r2SCAN predicts that an O atom (bonded to 1 In, 1 Ga and 2 Zn; 3.15 Å from the defect) at an O vacancy holding one H (charge -1; as H on metal; the missing O was bonded to 1 In, 1 Ga and 2 Zn; nearest metals Zn at 1.6 Å, Zn at 1.9 Å, Ga at 2.2 Å, In at 2.6 Å and Ga at 3.0 Å) in amorphous InGaZnO₄ generated with a cooling rate of 3 K/ps (remark: not checked against measurements; a learned potential made the glass; metals trap two of the electrons, and in HSE06 such forms are almost never as stable as charge +1; without the cell's charged background, about 0.2 eV higher per unit of positive charge; with the core hole its sign may differ) has an initial-state O 1s binding-energy shift (relative to its element's mean in the defect-free film) of 0.17 eV and an initial-state O 1s binding-energy shift (relative to the same atom without the defect) of 0.20 eV.